DFT results

Crystal	Theory	Shortest Ta–N bond length between adsorbate and surface [Å]	Shortest tantalum-tantalum bond from adsorbate to surface [Å]	Shortest N–Ta bond length between adsorbate and surface [Å]	Intra-adsorbate Ta–Br bond length [Å]	Intra-adsorbate Br–H bond length [Å]	Intra-adsorbate Ta–N bond length [Å]
Ta(HBr)(NH$_2$)_ad on N-term. ε-TaN(10$\bar{1}$1)	rev-vdW-DF2	1.99	2.82	2.41	2.69	1.51	2.09